MS2 run on hcp ruthenium (0001) surface (P6_3/mmc, #194), 8.5 Å thin film finished: density of states N(E) averaged over approximately EF ± 0.2 eV = 1.180 states/eV per atom
DFT-LDA run on Al2Ga (100) surface (C2/m, #12), 7.0 Å thin film (remark: doubtful) finished: density of states N(E) averaged over approximately EF ± 0.2 eV = 0.355 states/eV per atom
DFT (PBE) run on L12 MnNi3 (Pm-3m), (111) surface, 4.1 Å film finished: density of states N(E) averaged over approximately EF ± 0.2 eV = 1.115 states/eV per atom, spin polarization near EF = -59.37 %, highest spin moment of any atom = 3.661 μB
DFT-LDA run on hexagonal molybdenum phosphide finished: density of states N(E) averaged over approximately EF ± 0.2 eV = 0.399 states/eV per atom, mean Fermi speed = 6.139 10⁵ m/s